* diamond-cubic Ge (Fd-3m), N on Ge's site next to a vacancy of Ge, at the measured lattice, charge -2, spin 1/2, about Cs symmetry, nucleus: Ge with 4 Ge at 2.46 to 2.50 Å, 4.44 Å from the atom with the most spin, mean of 2 alike: HSE06 hybrid DFT (remark: probably depends on the cell's size; sensitive to the k-mesh) net spin within the atom's Voronoi cell 0.014 electrons, s-orbital spin population in the atom's PAW sphere 0.002 electrons, l = 1 component of the spin population in the atom's PAW sphere 0.007 electrons